Calculated properties

formula; case; theory; remark; result
the reaction cyclo[CH2CH2CHCHCH]* → CpH* + H* on Al/Sc-terminated Al3Sc(111); -; optB88-vdW//rev-vdW-DF2; the same calculation in rev-vdW-DF2 missed its lab check; energy barrier for the surface reaction from the adsorbed initial state 0.45 eV
the reaction COH* → OH* + C* on Ru/Si-terminated CsCl-type RuSi(110); -; RPBE//rev-vdW-DF2; the surface itself rearranges; energy barrier for the surface reaction from the adsorbed initial state 1.15 eV
the reaction Al(CH3)2I* → Al(CH3)I* + CH3* on Cu(111); -; optB88-vdW//rev-vdW-DF2; the same calculation in rev-vdW-DF2 missed its lab check; "energy barrier for the surface reaction from the adsorbed initial state 0.73 eV; energy of the activated complex relative to the reactant in the gas phase -0.94 eV"
reaction cyclo[CCCHCHCH]* → CHCHCHCC* on Mo/N-terminated β-Mo2N(001); -; r2SCAN+rVV10//rev-vdW-DF2; the same calculation in rev-vdW-DF2 missed its lab check; energy barrier for the surface reaction from the adsorbed initial state 1.32 eV
MoHI3(a) → MoI3(a) + H(a) on the Mo(110) facet; -; RPBE//rev-vdW-DF2; -; energy barrier for the surface reaction from the adsorbed initial state 0.32 eV
reaction Rh(EtCp)(chd)* → Rh(EtCp)* + chd* on Rh(111); chd: 1,3-cyclohexadiene; optB88-vdW//rev-vdW-DF2; "the same calculation in rev-vdW-DF2 missed its lab check; a much lower path may exist; DFT didn't follow the whole path"; "energy barrier for the surface reaction from the adsorbed initial state 2.00 eV; energy of the activated complex relative to the reactant in the gas phase 0.48 eV"
reaction Si3H8* → SiH3SiH2* + SiH3* on Si-terminated C54-TiSi2(111) precovered with 10.3 Cl per nm²; supercell area of 1.36 nm²; rev-vdW-DF2; "this method missed its lab check on clean surfaces' barriers; the surface itself rearranges; the layer rearranges into a lower form than its reference; an adsorbed state may be short-lived; it may split as it lands; the layer has a lower arrangement that the search missed; the saddle has no imaginary mode on a rigid slab; counts from the reactant's rearranged layer; the top may be too high, as its layer is in a higher form than the reactant's; may include a further rebuilding of the surface"; energy barrier for the surface reaction from the adsorbed initial state 2.23 eV
the reaction Ta(NH3)F5* → Ta(NH2)(HF)F4* on N-terminated ε-TaN(10-11); -; optB88-vdW//rev-vdW-DF2; "the same calculation in rev-vdW-DF2 missed its lab check; the barrier may be far too high, as the path may not begin at the reactant's lowest pose; only an estimate, as no saddle converged"; energy barrier for the surface reaction from the adsorbed initial state 2.56 eV
the reaction CHOH* → COH* + H* on Si/Ti-terminated Ti5Si3(0001); -; optB88-vdW//rev-vdW-DF2; "the same calculation in rev-vdW-DF2 missed its lab check; the program warned about an electronic state; the saddle is mainly another motion than the bond's breaking"; energy barrier for the surface reaction from the adsorbed initial state 0.89 eV
surface decomposition of CH3Cl* to CH3* + Cl* on the Si termination of tetragonal-phase MoSi2(112); -; optB88-vdW//rev-vdW-DF2; the same calculation in rev-vdW-DF2 missed its lab check; "energy barrier for the surface reaction from the adsorbed initial state 0.61 eV; energy of the activated complex relative to the reactant in the gas phase 0.21 eV"
CH2CCHCH(a) → CHCHCCH(a) + H(a) on the Ru(10-15) facet; -; r2SCAN+rVV10//rev-vdW-DF2; the same calculation in rev-vdW-DF2 missed its lab check; energy barrier for the surface reaction from the adsorbed initial state 0.54 eV
SiH2Cl2* dissociation into SiH2Cl* and Cl* on Si-terminated NbSi2(10-12) with 5.2 preadsorbed I atoms per nm²; supercell area of 1.53 nm²; optB88-vdW//rev-vdW-DF2; "the same calculation in rev-vdW-DF2 missed its lab check on clean surfaces' barriers; the surface itself rearranges"; "energy barrier for the surface reaction from the adsorbed initial state 1.21 eV; reverse activation barrier from the separately adsorbed products 1.81 eV; energy of the activated complex relative to the reactant in the gas phase 0.58 eV"
bond-breaking step that turns adsorbed CH2NH into adsorbed CH2N plus hydrogen adatom on Al/Rh-terminated RhAl(110); -; optB88-vdW//rev-vdW-DF2; the same calculation in rev-vdW-DF2 missed its lab check; "energy barrier for the surface reaction from the adsorbed initial state 0.88 eV; energy of the activated complex relative to the reactant in the gas phase -0.45 eV"
SiH2Cl* → SiHCl* + H* step on the Si-terminated IrSi(011) slab (axes b < a < c); -; r2SCAN+rVV10//rev-vdW-DF2; the same calculation in rev-vdW-DF2 missed its lab check; energy barrier for the surface reaction from the adsorbed initial state 0.27 eV
AlHF(a) → AlH(a) + F(a) on the Ir(111) facet; -; RPBE//rev-vdW-DF2; a bond is so stretched that an adsorbate may be little more than its pieces; energy barrier for the surface reaction from the adsorbed initial state 2.60 eV
the reaction SiCl2SiCl3* → SiCl3* + SiCl2* on Co/Si-terminated CoSi(100); -; RPBE//rev-vdW-DF2; "an adsorbate has partly split; the saddle has no imaginary mode on a rigid slab; the barrier may be far too high, as the path may not begin at the reactant's lowest pose"; energy barrier for the surface reaction from the adsorbed initial state 0.30 eV
the reaction CH3CH(CH3)CH3* → CH3CH(CH2)CH3* + H* on Al/Co-terminated CoAl(110); -; r2SCAN+rVV10//rev-vdW-DF2; "the same calculation in rev-vdW-DF2 missed its lab check; the slab's lower magnetic state isn't used"; "energy barrier for the surface reaction from the adsorbed initial state 0.66 eV; energy of the activated complex relative to the reactant in the gas phase 0.12 eV"
bond-breaking step that turns adsorbed CH3C into adsorbed CH2C plus hydrogen adatom on N/Ti-terminated TiN(100); -; rev-vdW-DF2; "this method missed its lab check; the saddle has no imaginary mode on a rigid slab"; energy barrier for the surface reaction from the adsorbed initial state 0.96 eV
reaction AlH2(Me-amd)* → AlH(Me-amd)* + H* on Al/Ni-terminated NiAl(110); Me-amd: N,N'-dimethylacetamidinate; r2SCAN+rVV10//rev-vdW-DF2; the same calculation in rev-vdW-DF2 missed its lab check; "energy barrier for the surface reaction from the adsorbed initial state 0.05 eV; energy of the activated complex relative to the reactant in the gas phase -2.57 eV"
the reaction SiClI3* → SiI3* + Cl* on Si-terminated tetragonal WSi2(112); -; optB88-vdW//rev-vdW-DF2; "the same calculation in rev-vdW-DF2 missed its lab check; an adsorbate has partly split"; energy barrier for the surface reaction from the adsorbed initial state 0.35 eV
reaction Hf(N(CH3)2)(NH3)* → Hf(HN(CH3)2)(NH2)* on Hf/N-terminated HfN(100); -; r2SCAN+rVV10//rev-vdW-DF2; "the same calculation in rev-vdW-DF2 missed its lab check; the program warned about an electronic state; further bonds break past the saddle"; energy barrier for the surface reaction from the adsorbed initial state 0.96 eV
Al–Cl bond cleavage in Al(acac)Cl* giving Al(acac)* + Cl* on IrAl(110) with Al/Ir termination; acac: acetylacetonate; optB88-vdW//rev-vdW-DF2; the same calculation in rev-vdW-DF2 missed its lab check; energy barrier for the surface reaction from the adsorbed initial state 0.83 eV
SiHBr3* → SiHBr2* + Br* on the Si-terminated Mo3Si(110) surface; -; rev-vdW-DF2; "this method missed its lab check; it probably has a faster way to split; DFT didn't follow the whole path"; "energy barrier for the surface reaction from the adsorbed initial state 0.02 eV; energy of the activated complex relative to the reactant in the gas phase -0.59 eV"
AlH2* → AlH* + H* on the Al-terminated RuAl(100) surface; -; RPBE//rev-vdW-DF2; -; energy barrier for the surface reaction from the adsorbed initial state 0.86 eV
splitting of CCHCHC* into CHCHC* and C* on Al-terminated θ-CuAl2(001); -; r2SCAN+rVV10//rev-vdW-DF2; the same calculation in rev-vdW-DF2 missed its lab check; energy barrier for the surface reaction from the adsorbed initial state 1.29 eV
elementary step *HCHO → *CH2 + *O over Sc/Si-terminated ScSi(010) (lattice parameters ordered c < a < b); -; rev-vdW-DF2; this method missed its lab check; "energy barrier for the surface reaction from the adsorbed initial state 1.16 eV; energy of the activated complex relative to the reactant in the gas phase -0.98 eV"
CH3NH* → CH3N* + H* on the Al-terminated Al3Ta(110) surface; -; optB88-vdW//rev-vdW-DF2; the same calculation in rev-vdW-DF2 missed its lab check; energy barrier for the surface reaction from the adsorbed initial state 1.44 eV
SiI2CH2CHCH2* → CH2CHCH2* + SiI2* on Si-terminated RhSi(011) (MnP-type, b < a < c); -; r2SCAN+rVV10//rev-vdW-DF2; "the same calculation in rev-vdW-DF2 missed its lab check; the barrier may be far too high, as the path may not begin at the reactant's lowest pose"; energy barrier for the surface reaction from the adsorbed initial state 0.75 eV
decomposition of adsorbed Ti(CH3CH(CH2)CH3)I3 into adsorbed TiI3 and adsorbed CH3CH(CH2)CH3 on the Al-terminated (110) surface of Al3Ti; -; RPBE//rev-vdW-DF2; the program warned about an electronic state; energy barrier for the surface reaction from the adsorbed initial state 0.30 eV
cyclo[CCHCHCHCH]* → CHCHCHCCH* on the Si-terminated (111) slab of NiSi2; -; r2SCAN+rVV10//rev-vdW-DF2; the same calculation in rev-vdW-DF2 missed its lab check; energy barrier for the surface reaction from the adsorbed initial state 2.05 eV
CH2CCH* → CHCCH* + H* step on the Si-terminated PtSi(011) slab (axes b < a < c); -; rev-vdW-DF2; this method missed its lab check; energy barrier for the surface reaction from the adsorbed initial state 1.04 eV
the reaction Ti(CH3NCH2)(N(CH3)2)* → Ti(N(CH3)2)* + CH3NCH2* on Si-terminated TiSi(210) (axes b < c < a); -; rev-vdW-DF2; "this method missed its lab check; the saddle has no imaginary mode on a rigid slab"; energy barrier for the surface reaction from the adsorbed initial state 1.34 eV